Calculated properties

Crystal & Space group & System & Method & Remark & Result \\
\hline
MgCdZnO3 & P3m1 & -2% biaxial strain in the (11-20) plane & DFT (PBEsol) & doubtful & harmonic mean of the directional hole effective masses 1.086 m_e \\
Zr2VN3 & C2/m & +1% biaxial strain in the (001) plane & MACE-MPA-0 (machine-learned potential) & - & V/N 11.5 A^3/atom \\
SnGe3Si2N8 & Pm & +0.75% uniaxial strain along [100] & DFT (PBE) & - & computed E$_{gap}$ 1.95 eV \\
Ti4CrAlN2 & P-6m2 & -0.5% uniaxial strain along [0001] & WC & - & magnetic moment per atom 0.30 μ_B/atom \\
TaVSe5 & I4mm & - & HSE06 hybrid DFT & - & largest local spin magnetic moment μ$_{spin}$ 1.413 μB \\
Ta$_{2}$W$_{2}$GeSi$_{7}$ & Imm2, #44 & - & r2SCAN+rVV10 & - & DOS within ~0.4 eV of E$_{F}$ 0.241 states/eV per atom \\
CoNi$_{2}$Ge$_{6}$ & Immm, #71 & at the lattice parameters of CoNi$_{2}$Si$_{6}$ & DFT (PBEsol) & - & mean nearest-neighbour (NN) spacing 2.308 Å; mean distance between the germanium site and the 4 closest atoms 2.314 Å \\
NbWMo$_{2}$Ge$_{8}$ & Pmmm, #47 & +1% axial strain in the [100] direction & DFT (PBEsol) & - & V/N 15.2 A^3/atom \\
Al$_{5}$As$_{2}$Sb$_{3}$ & I$\bar{4}$m2, #119 & - & mBJ & - & harmonic mean of the directional hole effective masses 0.254 m_e \\
HfZrN$_{2}$ & P$\bar{6}$m2, #187 & - & DFT (PBE) & - & lowest ω$_{opt}$(Γ) (< 0 if imaginary) 158.2 1/cm \\
CaFeV$_{3}$O$_{10}$ & P$\bar{1}$, #2 & - & PBE+U & - & V/N 13.5 A^3/atom \\
CdMnS$_{2}$ & C2/m, #12 & +1% equibiaxial strain in (001) & DFT (PBE) & - & largest local spin magnetic moment μ$_{spin}$ 4.249 μB; strain energy E$_{s}$ 1.427 meV/atom; mean in-plane stress σ$_{∥}$ (positive = tensile) 1.262 GPa \\
LiIn & Fd-3m & - & DFT-LDA & - & ⟨v$_{F}$⟩ 5.930 10⁵ m/s \\
NaLiSe$_{2}$ & P3m1, #156 & - & PET-OMAD-S+D3(BJ) (machine-learned potential) & - & formation energy from the elements -0.84 eV per atom \\
PbZnSeTe & P3m1 & - & HSE06@PBE & - & computed minimum vertical band gap 1.652 eV \\
In4Sb3As & P-43m & - & HSE06 hybrid DFT & - & computed E$_{gap}$ 0.00 eV \\
MoReS$_{2}$Se$_{2}$ & Cm, #8 & -0.8% axial strain in the [010] direction & DFT-LDA & - & DOS within ~0.4 eV of E$_{F}$ 0.389 states/eV per atom \\
Cu$_{3}$Ag$_{3}$Sn$_{2}$ & P4mm, #99 & -1.5% equibiaxial strain in (001) & DFT (PBE) & - & DOS within ~0.2 eV of E$_{F}$ 0.290 states/eV per atom; mean in-plane stress σ$_{∥}$ (positive = tensile) -0.998 GPa \\
InGaS2 & - & sheet, on the lattice of InGaSe2 & HSE06@PBE & doubtful & valence band maximum below the vacuum level 6.56 eV \\
antiperovskite Sc$_{3}$BPb & - & - & PET-OMAD-S (machine-learned potential) & - & longitudinal sound velocity v$_{l}$ (polycrystalline) 5.372 km s⁻¹; shear sound speed (polycrystalline) 3.393 km s⁻¹; θ$_{D}$ from elastic constants 410.7 K \\
InSn$_{3}$ & Fm$\bar{3}$m, #225 & - & DFT (PBEsol) & doubtful & ⟨v$_{F}$⟩ 10.70 10⁵ m/s \\
Pb6C5Ge & P3m1 & - & r2SCAN+rVV10 & - & V/N 20.4 A^3/atom \\
2H-AlP & - & - & r2SCAN+D3(BJ) & - & V/N 20.3 A^3/atom \\
InSb & P4/mmm, #123 & - & r2SCAN meta-GGA & doubtful & ⟨v$_{F}$⟩ 9.295 10⁵ m/s \\